Computed values

At the HSE06 (relaxed in HSE06) level, H at an interstitial site in amorphous In-Hf-Zn oxide (In:Hf:Zn = 3:1:2 at. ratio) (145-atom sample no. 6) (remark: a learned potential made the glass; the activation energy is too high, to judge by measurements on In-Ga-Zn oxides; corrected for the glass's own relaxation) shows a long-range diffusion barrier relative to the most stable site, q = +1 of 1.70 eV.